{"compound": "MAX-phase Zr2InN(0001)/tetragonal TiAl3(112) stack", "method": "r2SCAN+rVV10", "work of separation W_sep [J/m^2]": 3.74, "shortest interatomic distance across the interface [Å]": 2.73, "ΔΦ (Zr2InN relative to TiAl3) [eV]": 0.33}
{"compound": "cubic Tm2O3(110)/cubic GeTe(110) interface", "method": "r2SCAN+rVV10 with HSE06 band edges", "remark": "4f levels left out", "E_v(Tm2O3) - E_v(GeTe) [eV]": -2.98, "E_c(Tm2O3) - E_c(GeTe) [eV]": 2.39}
{"compound": "cubic BaTe(100)/cubic IrP3(100) interface", "method": "r2SCAN+rVV10 with HSE06 band edges", "E_v(BaTe) - E_v(IrP3) [eV]": -1.17, "E_c(BaTe) - E_c(IrP3) [eV]": 0.17}
{"compound": "P6/mmm YGa2(11-20) on Pm-3m CsCl(110)", "method": "r2SCAN+rVV10", "remark": "this method failed a lab check: work of separation", "work of separation W_sep [J/m^2]": 0.46}
{"compound": "SiO2(amorphous)/HfO2(largely crystalline) with a layer of 75% B–25% Ag mixed oxide", "method": "r2SCAN", "remark": "a learned potential made the glass", "ΔV_th [V]": -0.613, "extra thickness [Å]": 2.131, "relative energy per cation (crystalline oxide = 0) [eV]": 0.040}
{"compound": "crystalline Hf3TiN4–a-Al2O3 interface, with 4.5 interfacial O atoms per nm²", "method": "r2SCAN", "remark": "a learned potential made the glass; this method failed its lab check", "Φ_m,eff [eV]": 4.387}
{"compound": "TaB on N-terminated diamond(001)", "method": "r2SCAN", "interfacial energy γ [J/m^2]": 3.27}
{"compound": "anti-Ruddlesden–Popper Ca4Bi2O(001)/cubic AlP(100) interface", "method": "r2SCAN+rVV10 with HSE06 band edges", "E_v(Ca4Bi2O) - E_v(AlP) [eV]": 1.47, "E_c(Ca4Bi2O) - E_c(AlP) [eV]": 0.13}